Simulation summary

| compound | symmetry | case | theory | result |
|---|---|---|---|---|
| Y-Mg-Cu compound YMg8Cu4 | I4/mmm | (112) surface plane | r2SCAN | electron work function 3.49 eV |
| thorium triselenide | P21/m | - | r2SCAN+rVV10 | E_f -1.57 eV/atom |
| Li2CdSiSe4 | I-42m | - | r2SCAN+rVV10 | E_f -0.95 eV/atom |
| NdScSi | I4/mmm | - | PBEsol | E_f -0.65 eV/atom |
| KAg15Ga16Se24S8(110) surface | P1 | - | r2SCAN | surface energy γ 0.37 J/m² |
| indium aluminum antimonide In7AlSb8 | F-43m | - | HSE06 | valence-band Nv*K* at the HSE06 level 1.8; smallest principal hole effective mass (HSE06) 0.35 m_e; largest principal hole effective mass (HSE06) 0.35 m_e; min[E_VB1(k) − E_VB2(k)] for the top two valence bands near the VBM (HSE06) 0.00 eV; assured hole complexity factor calculated with the HSE06 hybrid functional 1.8; assured m*_DOS,h (HSE06) 0.52 m_e |
| AgHg2GaS4 | I-42m | - | QSGW | theoretical band gap 1.66 eV |
| Y-Ni-Zn compound Y2NiZn | P21/m | - | r2SCAN | V/N 21.6 Å^3/atom |
| YSb24As7S48 | Cm | - | r2SCAN+D4 | V/N 24.2 Å^3/atom |
| calcium cadmium selenide Ca4CdSe5 | R3m | - | r2SCAN+rVV10 | density ρ 3.31 g/cc; formation energy ΔEcp relative to the most competing phases 297 meV/atom; cohesive energy of the solid 4.09 eV/atom |
| Zr8C2O(001) surface | C2/m | - | r2SCAN | meta-GGA (r2SCAN) adsorption energy for *H -1.57 eV |
| Zn2Sn2As3N | C2 | - | r2SCAN | density ρ 5.81 g/cc; formation energy ΔEcp relative to the most competing phases 92 meV/atom; cohesive energy of the solid 2.98 eV/atom |